DFT results

When SnC3Si12 (No. 119) is calculated with DFT (PBE) (remark: doubtful: it includes the strain energy of another functional's geometry), the energy relative to the composition-weighted average of SnSi3 and CSi3 in their P-4m2 forms is 134.9 meV per atom.